Simulation summary

At the LDA level, orthorhombic B<sub>3</sub>NP<sub>2</sub> (space group Imm2, no. 44) (+2% biaxial strain in the (100) plane) (remark: doubtful) shows an electron effective mass of 0.37 m_0.
At the PBEsol level, orthorhombic AlIn<sub>2</sub>P<sub>2</sub>Sb (space group Imm2, no. 44) (+1% uniaxial strain along [001]) (remark: doubtful: the gap is so narrow that the bands may be inverted) shows an electron effective mass of 0.05 m_0.
According to mBJ, monoclinic ordered Sn<sub>0.5</sub>GeSi<sub>1.5</sub>N<sub>4</sub> (space group C2, no. 5) has an electron effective mass of 0.34 m_0.
According to PBE, rhombohedral LaSSeTl (space group R3m, no. 160) has an electron effective mass of 0.83 m_0.
According to GFN1-xTB (tight binding), monoclinic ordered W<sub>0.5</sub>Mo<sub>0.5</sub>SSe (space group Cm, no. 8) (+1.5% biaxial strain in the (100) plane) (remark: doubtful: it relaxed to a cell whose proportions differ from the given one's by over 8%) has an electron effective mass of 0.88 m_0.
At the PBE level, tetragonal ordered Mg<sub>0.5</sub>Zn<sub>0.5</sub>Te (space group P-4m2, no. 115) (+1.6% biaxial strain in the (110) plane) shows an electron effective mass of 0.12 m_0.
According to PBEsol, a 2D slab of SSeSn (-1.6% biaxial strain in its plane) has an electron effective mass of 0.32 m_0.
At the LDA level, monoclinic GeN<sub>4</sub>Si<sub>2</sub> (space group Pm, no. 6) (-3.6% biaxial strain in the (100) plane) (remark: doubtful) shows an electron effective mass of 0.94 m_0.
At the GFN1-xTB (tight binding) level, h-BN (space group P6<sub>3</sub>/mmc, no. 194) (at 1.5 GPa) shows an electron effective mass of 0.59 m_0.
At the r2SCAN level, Sc2AlY3N6 (space group P2/m) (remark: doubtful) shows an electron effective mass of 0.28 m_0.
According to PBEsol, monoclinic NbO<sub>5</sub>Ta (space group P2<sub>1</sub>/m, no. 11) (-4.5% biaxial strain in the (001) plane, other dimensions held) has an electron effective mass of 0.39 m_0.
At the r2SCAN level, rhombohedral BiLiO<sub>3</sub> (space group R-3, no. 148) shows an electron effective mass of 0.39 m_0.
At the PBEsol level, rhombohedral ordered Cd<sub>0.75</sub>Zn<sub>0.25</sub>S<sub>0.5</sub>Se<sub>0.5</sub> (space group R3m, no. 160) (-1.5% biaxial strain in the (11-20) plane) shows an electron effective mass of 0.09 m_0.
According to LDA, rock-salt MgS (space group Fm-3m) (-2% biaxial strain in the (001) plane) has an electron effective mass of 0.34 m_0.
According to GLLB-SC, a 2D slab of S<sub>2</sub>Se<sub>4</sub>Sn<sub>3</sub> (-2% uniaxial strain in its plane, at right angles to a shortest lattice vector) has an electron effective mass of 0.35 m_0.
At the PBEsol level, monoclinic ordered Ga<sub>0.75</sub>Al<sub>0.25</sub>Sb<sub>0.25</sub>P<sub>0.25</sub>As<sub>0.5</sub> (space group Pm, no. 6) (+0.75% biaxial strain in the (001) plane) (remark: doubtful) shows an electron effective mass of 0.15 m_0.
According to PBE, tetragonal KLaO<sub>6</sub>Ti<sub>2</sub> (space group P4/mmm, no. 123) (-1.5% biaxial strain in the (100) plane) has an electron effective mass of 0.56 m_0.
At the PBE level, rhombohedral Ga<sub>2</sub>InO<sub>6</sub>Sc (space group R3, no. 146) (+3% biaxial strain in the (0001) plane, other dimensions held) shows an electron effective mass of 0.25 m_0.
According to PBEsol, tetragonal ordered Hf<sub>0.75</sub>Zr<sub>0.25</sub>O<sub>2</sub> (space group I-42m, no. 121) (-3% uniaxial strain along [001]) has an electron effective mass of 0.73 m_0.
According to RPBE, tetragonal Ba<sub>2</sub>O<sub>6</sub>SnTi (space group P4/mmm, no. 123) has an electron effective mass of 0.68 m_0.
At the LDA level, CdZnCl2Br2 (space group Cm) (+3% biaxial strain in the (100) plane) shows an electron effective mass of 0.29 m_0.
According to PBE, Pb8SeTe7 (space group C2/m) (-0.8% uniaxial strain along [010]) has an electron effective mass of 0.14 m_0.
At the GLLB-SC level, tetragonal ordered In<sub>0.5</sub>Al<sub>0.5</sub>P (space group P-4m2, no. 115) (-3% uniaxial strain along [001], other dimensions held) (remark: doubtful) shows an electron effective mass of 0.32 m_0.
According to PBE+D3+SOC, trigonal Se (space group P3<sub>1</sub>21, no. 152) (-1% uniaxial strain along [11-20]) (remark: doubtful: it relaxed to a cell whose proportions differ from the given one's by over 8%) has an electron effective mass of 0.07 m_0.
According to PBE, SnSiO4 (space group Pmmm) (at 10 GPa) has an electron effective mass of 0.27 m_0.
At the r2SCAN+rVV10 level, 2H-Se<sub>2</sub>W shows an electron effective mass of 0.53 m_0.
At the LDA level, monoclinic CdI<sub>4</sub>Sn (space group C2/m, no. 12) (remark: doubtful) shows an electron effective mass of 0.70 m_0.
According to PBE, LaNbO4 (space group Cmmm) (on the lattice of YNbO4) has an electron effective mass of 0.72 m_0.
At the LDA level, orthorhombic B<sub>3</sub>N<sub>2</sub>P (space group Imm2, no. 44) (+1.6% uniaxial strain along [100], other dimensions held) shows an electron effective mass of 0.31 m_0.
At the rSCAN level, In2GaScN4 (space group Pm) (on the lattice of In2GaAlN4) shows an electron effective mass of 0.22 m_0.
At the PW91 level, orthorhombic AlBGaP<sub>3</sub> (space group C222<sub>1</sub>, no. 20) (+4.5% shear strain between [010] and [001]) shows an electron effective mass of 0.34 m_0.
According to LAK, rhombohedral GeHfMg<sub>2</sub>O<sub>6</sub> (space group R3, no. 146) has an electron effective mass of 0.47 m_0.